When FeAu4PdSb [P4/mmm] is calculated with DFT (PBEsol) (remark: not the ground state), the magnetic moment per atom is 0.00 μ_B/atom.
We ran hybrid DFT (HSE06) on K₂Li₂HfS₄ [C2/m] and found that its mean first-shell distance at the S site is 2.470 Å.
When La3LuNi4Sn2 [Amm2] is calculated with hybrid DFT (HSE06), the calculated bandgap is 0.00 eV.
We ran PET-MAD-S 1.6 (machine-learned potential) on Zr₃W₂ [I4/mmm] (lattice parameters set to Ta₃W₂ values) and found that its K_0 is 197 GPa.